Calculated properties

compound; symmetry; method; result
Al2Ag; No. 129; r²SCAN; "Ag 4d PDOS at E_F (states/eV/Ag atom) 0.040; Al 3p PDOS at E_F (states/eV/Al atom) 0.24"
Al3AuSc3Ge2; No. 189; r²SCAN; "Sc 3d PDOS at E_F (states/eV/Sc atom) 1.02; Au 5d PDOS at E_F (states/eV/Au atom) 0.22; Al 3p PDOS at E_F (states/eV/Al atom) 0.30; Ge 4s PDOS at E_F (states/eV/Ge atom) 0.045; Ge 4p PDOS at E_F (states/eV/Ge atom) 0.23"